Simulation summary

Compound & Space group & Theory & Average volume per atom [Å3/atom] \\
\hline
V$_{10}$BaO$_{17}$ & C2/c & r²SCAN+U & 10.8 \\
PaEuS$_{4}$ & I4$_{1}$/amd & r²SCAN & 23.4 \\